| compound | space group | method | isochoric specific heat at 298 K [J/(g K)] |
|---|---|---|---|
| Pb3ZrTi2O9 | Pmm2, #25 | r2SCAN | 0.321 |
| RbK2TlI4 | P2/m, #10 | r2SCAN+rVV10 | 0.225 |
| B1 CaSe | - | r2SCAN+rVV10 | 0.398 |
| SrYScTe4 | P2/m, #10 | r2SCAN+rVV10 | 0.232 |
| Rb2NaAl3F12 | P2_1/m, #11 | r2SCAN | 0.715 |
| cubic SrF2 | Fm-3m, #225 | r2SCAN | 0.539 |
| CaMg6VO8 | P4/mmm | r2SCAN+U | 0.838 |
| LaAuOSe | Cmme, #67 | r2SCAN | 0.214 |